crystal & space group & case & theory & remark & result \\
\hline
cubic Hf4PdPt3Ge4 & P-43m & - & r2SCAN & without LO-TO splitting & highest phonon wavenumber at q = 0 (without LO–TO splitting) 212 cm^-1 \\
monoclinic Sc2S3 & C2/c & - & PET-OMAD-S (machine-learned potential) & - & V/N 20.4 Å^3/atom \\
tetragonal Ti4HfC4 & I4/m & - & PBEsol & - & density of electronic states g(E) within roughly 0.2 eV on either side of the Fermi level 0.276 states/eV per atom \\
orthorhombic Ru4Al3Sn & Pmmm & - & HSE06 & - & density of electronic states g(E) within roughly 0.2 eV on either side of the Fermi level 0.507 states/eV per atom; isotropic shear modulus μ (Hill approximation) 121.1 GPa; modulus of elasticity (Hill average) 307.2 GPa; Poisson's ratio (Hill) 0.269; isotropic aggregate VP 6.523 km/s; polycrystalline shear wave velocity 3.668 km/s \\
CaAg2Se2 & P-3m1 & on the lattice of CaAg2Te2 & r2SCAN & - & mean NN distance 2.864 Å; ⟨d⟩ from the Se site to its 7 NNs 3.022 Å \\
rhombohedral B2PSb & R3m & uniaxial [0001] strain of +0.5% & r2SCAN & - & lattice parameter a 3.474 Å; cell length c 34.27 Å; ρ 4.851 g/cm^3; mean NN distance 2.055 Å; shortest Sb–X distance (X in the first shell) 2.178 Å; first-shell Sb bond distance (max.) 2.310 Å \\
tetragonal ReAlGe & P4/nmm & - & PBEsol & without LO-TO splitting & highest phonon wavenumber at q = 0 (without LO–TO splitting) 416 cm^-1 \\
orthorhombic Ba2Au3Si & Pmm2 & - & vdW-DF-cx & - & computed band gap 0.00 eV \\